Computed values

Calculations on an interstitial Ir atom in monoclinic hafnium dioxide (overall spin moment 0 μB when the defect charge is +3, 1 μB when it is +2) with DD-r2SCAN yield a mass-weighted displacement ΔQ between the charge states (+3/+2) of 4.40 amu^½ Å and a largest displacement of an atom between the charge states (+3/+2) of 0.52 Å. With HSE06, we obtain for the complex formed by an interstitial H atom and substitutional P on the Si site in β-trisilicon tetranitride (spin magnetic moments of 0 and 1 μB in charge states +2 and +1, respectively, metastable in charge state +1) (remark: one charge is never the lowest (negative U); the pair isn't bound at some charges) a mass-weighted displacement ΔQ between the charge states (+2/+1) of 2.16 amu^½ Å and a largest displacement of an atom between the charge states (+2/+1) of 0.23 Å.